{"compound": "TlNaFr2Cl6", "space_group": "#225", "system": "neutral antisite Tl on the Na sublattice, relative to the pure elements, supercell of 40 atoms", "method": "hybrid DFT (HSE06)", "remark": "doubtful: it includes the strain energy of another functional's geometry", "E_f [eV]": 2.0}
{"compound": "Bi2Ca4Sb", "space_group": "#122", "system": "neutral Bi vacancy defect, 28-atom simulation cell", "method": "HISS+SOC", "DOS within ~0.4 eV of EF [states/eV per atom]": 0.228}
{"compound": "Zn2NiFe", "space_group": "#123", "method": "DFT (r2SCAN)", "E_f [eV per atom]": -0.1}
{"compound": "CuMg2As2O8", "space_group": "#2", "system": "(001)-oriented surface, thickness t = 6.2 Å", "method": "hybrid DFT (HSE06)", "largest single-site spin moment (m_max) [μB]": 0.760}
{"compound": "Hg2MgSSe2", "space_group": "#36", "system": "(010)-oriented surface, thickness t = 10.9 Å", "method": "HSE12", "electron affinity [eV]": 4.3}
{"compound": "BiZnBaSb", "space_group": "#139", "method": "hybrid DFT (HSE06)", "remark": "doubtful: it includes the strain energy of another functional's geometry", "E_f [eV per atom]": -0.7}
{"compound": "Ga3CuGd", "space_group": "#107", "system": "(100)-oriented surface, thickness t = 4.1 Å", "method": "DFT (r2SCAN)", "remark": "doubtful: it includes the strain energy of another functional's geometry", "surface energy γ [J/m^2]": 1.2}
{"compound": "SnPdS", "space_group": "#198", "method": "DFT (r2SCAN)", "E_f [eV per atom]": -0.5}